First-principles data

HSE06+D3(BJ)//r2SCAN+rVV10 gives a 4-atom Ni cluster on α-cristobalite SiO2(101) with 4.9 single silanols per nm² (unreacted with the surface) (remark: the same calculation in r2SCAN+rVV10 missed its lab check; may include a change of the surface itself; rests on an intact structure that is metastable against reacting with the surface; the program warned about an electronic state; the flat form isn't level) an energy of the heaped or upright form less the flat-lying form of 0.31 eV.